Computed values

HSE06 run on O-site N with added F close to the a-SiO2/a-InGaZnO4 interface, distance from interface 1 into the amorphous InGaZnO4: 1.3 Å (remark: one site in one model; its depth differs with its charge) finished: total spin magnetisation in charge state 0 = 0.00 Bohr magnetons
HSE06 run on interstitial H near the interface of HfO2/SiO2 on Si(110), depth 3.4 Å in Si at interface 1 (top (110) Si face against SiO2), bonded to 2 Si in charge state +1 and to 1 Si in charge state -1 (remark: one site in one model) finished: total spin magnetisation in charge state 0 = 1 Bohr magnetons, nearest-neighbor distance of the H atom, to Si, charge state 0 = 1.579 Å, IAO charge of the H atom, charge state 0 = -0.10 e, largest Hirshfeld atomic magnetic moment, on Si, in charge state 0 = 0.34 Bohr magnetons